Simulation summary

CaMg5As4 in P-3m1 / DFT-LDA (remark: doubtful) / one-third of the trace of the high-frequency dielectric tensor 9.962 / n_avg (long-wavelength limit, mean over directions) 3.156
ordered CdSn0.5Si0.5As0.5Sb1.5 in P1 / HISS / average electron effective mass 0.06 m₀
SnSc2Se4 in R-3m / rVV10 / single-crystal elastic constant C33 54.29 GPa / single-crystal elastic constant C44 12.14 GPa / Poisson's ratio (Voigt–Reuss–Hill average) 0.290 / hole effective mass m_h* harmonically averaged over directions 0.612 m₀
ordered Sn0.5Si0.5O2 in I-4, (001) plane strained biaxially by +1.5% / DFT (PBEsol) / strain energy E_s 0.348 meV per atom / average in-plane stress (tensile positive) 0.392 GPa